Formula	Space group	System	Theory	Remark	Result
GaN (gallium mononitride)	-	phosphorus incorporated on the nitrogen sublattice adjacent to a vacancy on the gallium sublattice, charge -3, Cs symmetry, local vibrational mode: the 2nd highest of 3, in a phonon gap	HSE06 at r2SCAN's lattice	its lab check passed, but had no case like this	vibrational frequency in the harmonic approximation 426 1/cm
θ-Al2O3	C2/m	Si on Al's site next to interstitial H, charge +1, spin 1/2, on the Al site with 4 O at a mean 1.77 Å, about C1 symmetry, nucleus: O with 1 Si at 1.70 Å and 3 Al at 2.01 to 2.13 Å, 2.15 Å from the atom with the most spin	DD-PBE0 on HSE06 geometries	this charge is never the stable one	isotropic ¹⁷O HFCC -38.4 MHz; anisotropic ¹⁷O hyperfine coupling constant b (A∥ = a + 2b) -8.10 MHz; ¹⁷O quadrupolar coupling constant C_Q -3.64 MHz; net unpaired spin inside the atomic Voronoi polyhedron 0.046 electrons